{"compound": "SnPbTe2", "space_group": "C2/m, no. 12", "system": "(010) surface plane, 6.9 Å film", "method": "r2SCAN+rVV10", "remark": "doubtful: it includes the strain energy of another functional's geometry", "surface energy per unit area [J/m^2]": 0.59}
{"compound": "antifluorite SnMg2", "space_group": "Fm-3m, no. 225", "system": "(111) surface plane, 11.7 Å film", "method": "PBEsol+D3(BJ)", "remark": "doubtful: it includes the strain energy of another functional's geometry", "surface energy per unit area [J/m^2]": 0.75}
{"compound": "BiSbSeTe2", "space_group": "Cm", "system": "(010) surface, 4.3 Å film", "method": "PET-MAD-S 1.6 (machine-learned potential)", "surface energy per unit area [J/m^2]": 0.19}
{"compound": "Pd4GeSi", "space_group": "C2/m", "system": "(100) surface, 13.2 Å film", "method": "DFT-PBE", "remark": "doubtful: it includes the strain energy of another functional's geometry", "surface energy per unit area [J/m^2]": 0.92}